| Formula | System | Theory | Remark | Average bond length for the stretching mode [angstrom] | Axial component of the bond's Cartesian interatomic force constant [eV/Å²] |
|---|---|---|---|---|---|
| α-cristobalite SiO2(101) with 4.9 single silanols per nm² | band of the Hf-O stretch of OH bonded to Hf (the highest in wavenumber of 3 such; one mode per cell) at the reacting site after the step O-Hf(C5H5)(OH)2* + H2O → O-Hf(OH)3* + CpH (earlier: HfCp(NMe2)3 binds at O-H and loses NMe2 as HNMe2, then H2O replaces the grafted group's NMe2 with OH, releasing HNMe2 (twice)), 1.6 nm² cell | r2SCAN+rVV10 | the product may have lower forms | 1.909 | 25.6 |